First-principles data

Task: estimate the TASK result for an O vacancy near the interface of SiO2 on the polar faces of 4H-SiC (model 3) (5.3 Å into the amorphous SiO2 from interface 1, the Si face, (0001), of 4H-SiC against SiO2, at a site bonded to 2 Si) (remark: one site in one model; shallow levels aren't counted).
Answer: stable charge with the Fermi level at the VBM of 4H-SiC 2 e and stable charge with the Fermi level at the CBM of 4H-SiC 0.00 e